{"formula": "La₂CeYTi₂O₁₀", "sg": "Pm", "xc": "DFT (r2SCAN)", "elastic modulus (E) [GPa]": 146}
{"formula": "CuIn2Al2F15", "sg": "P-1", "xc": "r2SCAN+rVV10", "elastic modulus (E) [GPa]": 97}
{"formula": "Mg₃₁Zn₈RuO₄₀", "sg": "P4/mmm", "xc": "DFT (r2SCAN)", "elastic modulus (E) [GPa]": 292}
{"formula": "BeGe₂₀Si₁₀N₄₀", "sg": "Pm", "xc": "DFT (r2SCAN)", "elastic modulus (E) [GPa]": 265}
{"formula": "Hf₂₉TiO₃₂N₁₈", "sg": "Cm", "xc": "DFT (r2SCAN)", "elastic modulus (E) [GPa]": 211}
{"formula": "Ni₁₆Si₇PoO₃₂", "sg": "P-43m", "xc": "r2SCAN+U", "elastic modulus (E) [GPa]": 222}
{"formula": "AlNbO3", "sg": "P-62m", "xc": "DFT (r2SCAN)", "elastic modulus (E) [GPa]": 285}
{"formula": "MgFe₅V₆O₂₄", "sg": "P1", "xc": "r2SCAN+U", "elastic modulus (E) [GPa]": 110}